Computed values

mono-H-terminated Si(100)-(2×1) (one H bonded to each dimer atom), etch step (*Si)2(*SiH)GeF + HF(g) + H2O(g) → (*Si)(*SiH)GeF2 + *SiH + H2O(g) (HF breaking the Ge-Si back bond, with H2O as the proton's relay; Ge in place of the reacting Si atom), 1.18 nm² surface cell by transition-state theory on RPBE//r²SCAN+rVV10 (remark: r2SCAN+rVV10 missed its lab check on barriers) => log10 of the surface reaction rate constant in s⁻¹ at 25 °C, from the adsorbed state -20.6, log10 of the surface reaction rate constant in s⁻¹ at 250 °C, from the adsorbed state -6.8
(111) surface of gold carrying 3.4 Cl per nm² on the terrace, etch step *AuCl2 + *Cl → AuCl3(g) (the Au is an adatom, and takes Cl from the terrace), 1.16 nm² surface cell by transition-state theory on RPBE//r²SCAN+rVV10 (remark: not checked against measurements; the products lie above the transition state; the saddle may be that of another motion) => log k (k in s⁻¹) for barrier crossing from the initial state at 25 °C -0.8, log k (k in s⁻¹) for barrier crossing from the initial state at 250 °C 4.7, log k (k in s⁻¹) for barrier crossing from the initial state at 600 °C 7.6
H-covered Ge(001)-2×1, with its top layer of Si, reaction H* + H* → H2(g) (recombinative desorption) with one atom from each of two neighbouring top atoms that aren't dimerised (SiH-H and SiH-H), 2.56 nm² cell by transition-state theory on ωB97M-V//r²SCAN+rVV10 (remark: r2SCAN+rVV10 missed its lab check on barriers; a lower path may exist) => base-10 logarithm of the barrier-crossing rate constant in s⁻¹ at 300 °C -11.7, base-10 logarithm of the barrier-crossing rate constant in s⁻¹ at 400 °C -7.6, base-10 logarithm of the barrier-crossing rate constant in s⁻¹ at 500 °C -4.6
otherwise clean silicon (001)-(2×1) surface, reaction Cl* + H* → HCl(g) (recombinative desorption) at neighbouring atoms of two dimers in one row (Si-Cl and Sn-H), 2.36 nm² surface cell by transition-state theory on r²SCAN+rVV10 (remark: this method missed its lab check on barriers; a state with two lone dangling bonds may have a lower, spin-polarized form; the saddle may be that of another motion) => base-10 logarithm of the barrier-crossing rate constant in s⁻¹ at 400 °C -0.1, base-10 logarithm of the barrier-crossing rate constant in s⁻¹ at 600 °C 3.1, base-10 logarithm of the barrier-crossing rate constant in s⁻¹ at 800 °C 5.2, base-10 logarithm of the barrier-crossing rate constant in s⁻¹ at 1000 °C 6.6
(2×1)-reconstructed Ge(100) surface with each dimer atom capped by a single H, etch step (*Ge)2(*GeH)GeF + HF(g) + HF(g) → (*Ge)2GeF2 + *GeH2 + HF(g) (HF breaking the Ge-Ge dimer bond, with a second HF as the proton's relay), 1.28 nm² surface cell by transition-state theory on RPBE//r²SCAN+rVV10 (remark: r2SCAN+rVV10 missed its lab check on barriers; a higher saddle may lie on the way) => log10 k (k in s⁻¹, reaction from the adsorbed state, 25 °C) -14.2, log10 k (k in s⁻¹, reaction from the adsorbed state, 250 °C) -2.8, log10 k (k in s⁻¹, reaction from the adsorbed state, 600 °C) 3.3
(0001) surface of rhenium carrying 3.8 F per nm² on the terrace, etch step *ReF3 + *F → ReF4(g) (the Re is an adatom, and takes F from the terrace), 1.05 nm² surface cell by transition-state theory on rev-vdW-DF2//r²SCAN+rVV10 (remark: not checked against measurements; a structure isn't fully relaxed; the path was followed in a higher electronic state; the products lie above the transition state) => log10 of the first-order rate constant in s⁻¹ for barrier crossing from an intermediate at 25 °C 2.2, log10 of the first-order rate constant in s⁻¹ for barrier crossing from an intermediate at 250 °C 6.9, log10 of the first-order rate constant in s⁻¹ for barrier crossing from an intermediate at 600 °C 9.4
β-Si$_3$N$_4$(0001) with mixed NH$_2$ (6.0 per nm²) and NH (6.0 per nm²) termination, reaction N-Hf(NMe2)3* + NH3 + NH3 → N-Hf(NH2)(NMe2)2* + HNMe2 + NH3 (co-reactant's ligand exchange; following N-H* + Hf(NMe2)4 → N-Hf(NMe2)3* + HNMe2; the grafted Hf is bonded to one NH and one NH2 of the surface), 1.50 nm² surface cell by transition-state theory on r²SCAN+rVV10 (remark: this method missed its lab check on barriers; the products lie above the transition state) => log10 of the surface reaction rate constant in s⁻¹, starting from the adsorbed state, at 100 °C -0.4, log10 of the surface reaction rate constant in s⁻¹, starting from the adsorbed state, at 200 °C 2.1, log10 of the surface reaction rate constant in s⁻¹, starting from the adsorbed state, at 300 °C 3.8, log10 of the surface reaction rate constant in s⁻¹, starting from the adsorbed state, at 400 °C 4.9
clean Si(001)-2x1, Ge top layer, reaction As (adatom) + Ge (top layer) → As (top layer) + Ge (adatom) (an adatom's exchange into the top layer), 2.36 nm² surface cell by transition-state theory on HSE06-D3(BJ)//r²SCAN+rVV10 (remark: not checked against measurements) => base-10 logarithm of the barrier-crossing rate constant in s⁻¹ at 400 °C 7.6, base-10 logarithm of the barrier-crossing rate constant in s⁻¹ at 600 °C 8.8, base-10 logarithm of the barrier-crossing rate constant in s⁻¹ at 800 °C 9.5, base-10 logarithm of the barrier-crossing rate constant in s⁻¹ at 1000 °C 10.1
α-cristobalite SiO2(101) with 4.9 single silanols per nm², etch step (*O)3SiF + HF(g) + MeOH(g) → (*O)2SiF2 + *OH + CH3OH(g) (HF breaking the Si-O back bond, with MeOH as the proton's relay), 1.63 nm² cell by transition-state theory on HSE06-D3(BJ)//r²SCAN+rVV10 with a ωB97M-V cluster correction (remark: r2SCAN+rVV10 missed its lab check on barriers; the products lie above the transition state) => log10 k (k in s⁻¹, reaction from the adsorbed state, 25 °C) -14.7, log10 k (k in s⁻¹, reaction from the adsorbed state, 250 °C) -3.3, log10 k (k in s⁻¹, reaction from the adsorbed state, 600 °C) 2.8
slab of AlN(0001) with NH$_3$ on one quarter of the topmost Al atoms and NH$_2$ on all the others, etch step *Al + *NH2 + HF(g) + NH3(g) → *Al-F + NH3(g) + NH3(g) (HF turning NH2 into NH3, with NH3 as the proton's relay), 1.00 nm² surface cell by transition-state theory on RPBE//r²SCAN+rVV10 (remark: not checked against measurements; the polar slab has an unscreened field) => log10 k (k in s⁻¹, reaction from the adsorbed state, 25 °C) -22.5, log10 k (k in s⁻¹, reaction from the adsorbed state, 250 °C) -7.8, log10 k (k in s⁻¹, reaction from the adsorbed state, 600 °C) 0.0
Si$_{0.75}$Ge$_{0.25}$ (001) 2x1, clean, fully strained to Si, in-plane strain −1.0%, reaction Si2H6(g) → Si2H5* + H* (dissociative adsorption) at the two atoms of one dimer (bare Si and bare Si), 2.36 nm² surface cell by transition-state theory on r²SCAN+rVV10 (remark: this method missed its lab check on barriers; one random arrangement of the alloy) => log10 of the surface reaction rate constant in s⁻¹, starting from the adsorbed state, at 800 °C 10.9, log10 of the surface reaction rate constant in s⁻¹, starting from the adsorbed state, at 1000 °C 11.0
bare RuO2(110), reaction HfCl4 → HfCl3* + Cl* (dissociative adsorption), 1.18 nm² cell by transition-state theory on rev-vdW-DF2//r²SCAN+rVV10 (remark: r2SCAN+rVV10 missed its lab check on barriers; a higher saddle may lie on the way; its electronic state is in doubt; r2SCAN+rVV10's magnetism here may be an artefact) => log10 of the surface reaction rate constant in s⁻¹, starting from the adsorbed state, at 100 °C 4.9, log10 of the surface reaction rate constant in s⁻¹, starting from the adsorbed state, at 200 °C 6.7, log10 of the surface reaction rate constant in s⁻¹, starting from the adsorbed state, at 300 °C 7.9, log10 of the surface reaction rate constant in s⁻¹, starting from the adsorbed state, at 400 °C 8.7
otherwise adsorbate-free Si$_{0.25}$Ge$_{0.75}$(001) 2×1 surface, epitaxially strained to Si (−3.0%), reaction H* + H* → H2(g) (recombinative desorption) at the two atoms of one dimer (Si-H and Si-H), 2.36 nm² surface cell by transition-state theory on rev-vdW-DF2//r²SCAN+rVV10 (remark: r2SCAN+rVV10 missed its lab check on barriers; one random arrangement of the alloy) => base-10 logarithm of the barrier-crossing rate constant in s⁻¹ at 300 °C -5.8, base-10 logarithm of the barrier-crossing rate constant in s⁻¹ at 400 °C -2.9, base-10 logarithm of the barrier-crossing rate constant in s⁻¹ at 500 °C -0.8
a-HfO$_2$ with 6.7 F/nm², ligand transfer F* + AlCl(CH3)2 → CH3* + AlFCl(CH3), which hands CH3 to a top Hf atom (originally bonded to 5 F and 1 O), 1.19 nm² surface cell by transition-state theory on r²SCAN+rVV10 (remark: this method missed its lab check on barriers; one patch of a glass that a learned potential made; the barrier may be largely the molecule's release from another site; the products lie above the transition state; the surface is metastable, as it has a lower form) => log10 of the surface reaction rate constant in s⁻¹ at 150 °C, from the adsorbed state 2.4, log10 of the surface reaction rate constant in s⁻¹ at 250 °C, from the adsorbed state 4.2, log10 of the surface reaction rate constant in s⁻¹ at 350 °C, from the adsorbed state 5.5
HfF4(100) with one added HfF4 unit, ligand transfer F* + Hhfac → hfac* + HF, which hands hfac to the added Hf atom (originally bonded to 6 F), 1.52 nm² cell by transition-state theory on r²SCAN+rVV10 (remark: this method missed its lab check on barriers; a lower path may exist; the products lie above the transition state) => log10 of the surface reaction rate constant in s⁻¹ at 150 °C, from the adsorbed state 3.1, log10 of the surface reaction rate constant in s⁻¹ at 250 °C, from the adsorbed state 5.0, log10 of the surface reaction rate constant in s⁻¹ at 350 °C, from the adsorbed state 6.2
otherwise adsorbate-free GaN(10$\bar{1}$0) surface, reaction H* + H* → H2(g) (recombinative desorption) at two bonded surface atoms (Ga-H and N-H), 1.32 nm² surface cell by transition-state theory on HSE06-D3(BJ)//r²SCAN+rVV10 (remark: r2SCAN+rVV10 missed its lab check on barriers) => base-10 logarithm of the barrier-crossing rate constant in s⁻¹ at 700 °C 0.9, base-10 logarithm of the barrier-crossing rate constant in s⁻¹ at 900 °C 3.1, base-10 logarithm of the barrier-crossing rate constant in s⁻¹ at 1100 °C 4.6